CuGe4Te4 in P-43m / r2SCAN / magnetic moment per atom: 0.00 μB/atom
Ba3Lu2O6 in I4/mmm / r2SCAN / ρ: 7.20 g/cc / energy above the convex hull of competing phases: 16 meV atom⁻¹ / atomisation energy per atom: 6.16 eV per atom
TiAuAl (0001) surface in P63/mmc / r2SCAN / surface energy: 1.47 J/m^2
arsenic monosulfide (AsS) in Pbcn / HSE06 / theoretical band gap: 1.21 eV [measured: AsS (α-realgar, P21/c): band gap = 2.4 eV]
Ca2PbF6 in I4/mmm / r²SCAN+rVV10 / magnetic moment per atom: 0.00 μB/atom
magnesium orthostannate (Mg2SnO4) in Pnma / HSE06 / theoretical E_g^dir: 3.63 eV / theoretical band gap in the presence of spin-orbit coupling: 3.63 eV
tantalum nitride (TaN) in P63/mmc / r2SCAN / formation enthalpy: -1.30 eV per atom [measured: TaN (phase not stated): formation enthalpy = -58.2 kcal/mol (298 K)]
calcite-type FeBO3 in R-3c, ion: H, by: interstitial, directions: 1 / a search for hops corrected in HSE06 (with a learned potential, which alone relaxed some or all structures) / HSE06 migration barrier of interstitial H along the lowest-energy path: 0.78 eV
HgCd3Te4 in I-42m / the study of doping limits (r²SCAN+rVV10, against HSE06's band edges) / n-type Fermi-level pinning position below the conduction band edge: -0.10 eV / VBM-referenced Fermi energy at the hole-doping limit: -0.22 eV
In2(CN2)3 in R-3c / QSGW with the vertex / E_g (QSGW with vertex corrections): 4.88 eV / minimum direct band gap from QSGW with vertex corrections: 4.88 eV
MoGa6Al7Sb6As7O in P1 / r²SCANh / theoretical E_g^dir: 0.73 eV / ρ: 4.73 g/cc / energy above the convex hull of competing phases: 237 meV atom⁻¹
Zn2NHF2 in Cc / r2SCAN / modulus of rigidity (G): 11 GPa / modulus of elasticity in tension: 28 GPa
LaBiNiGeO6 in R3, ion: O, by: vacancy, directions: 3 / a search for hops corrected in HSE06 (with a learned potential, which alone relaxed some or all structures) (remark: here with no correction for the supercell's size) / O vacancy migration barrier for 3D diffusion (HSE06): 0.47 eV
MnAl2GeN4 in Pmn21, neutral V_N center, μ_N at the N-rich limit / r2SCAN / formation enthalpy: 3.87 eV
NaHf5Ta3Sb4S24 in P312 / r2SCAN / ρ: 4.86 g/cc / atomisation energy per atom: 4.89 eV per atom
SiSe2 in I-42d, (101) surface / r2SCAN / surface energy: 0.59 J/m^2